DFT results

Calculations on K2HgSnSe4 (I-42m) with HSE06 hybrid DFT yield a calculated E_g (direct) of 2.447 eV.
With QSGW, we obtain for ordered PbSe0.25Te0.75 (Cmmm) a calculated E_g (direct) of 0.688 eV.
With HSE06 hybrid DFT, we obtain for CsRbPtH2 (R3m) a calculated E_g (direct) of 3.298 eV.
With LAK, we obtain for Na6OTe2 (Fm-3m) a calculated E_g (direct) of 1.564 eV.
With HSE06 hybrid DFT, we obtain for BeCd4S4Se (R3m) a calculated E_g (direct) of 1.910 eV.
With HISS, we obtain for Hg3CdS4 (P-43m) (on the lattice of Hg3ZnS4) a calculated E_g (direct) of 1.319 eV.
With HISS, we obtain for CaZrO3 (Pm-3m) (on the lattice of CaGeO3) a calculated E_g (direct) of 5.784 eV.
Calculations on ZrSn2SSe5 (P3m1) with r2SCAN meta-GGA yield a calculated E_g (direct) of 1.232 eV.
With HSE06 hybrid DFT, we obtain for AgCuGa2Te3S (Cm) (-1.5% biaxial strain in the (001) plane) a calculated E_g (direct) of 0.688 eV.
Calculations on NaBiSe2 (R-3m) (on the lattice of NaErSe2) with HSE06 hybrid DFT yield a calculated E_g (direct) of 1.865 eV.
With r2SCAN+D3(BJ)-ATM, we obtain for Sr2AuBiO6 (C2/m) (+1.6% biaxial strain in the (010) plane) a calculated E_g (direct) of 1.911 eV.
Calculations on half-Heusler HfPdSn (F-43m) (-2.4% biaxial strain in the (111) plane) with revM11 yield a calculated E_g (direct) of 5.788 eV.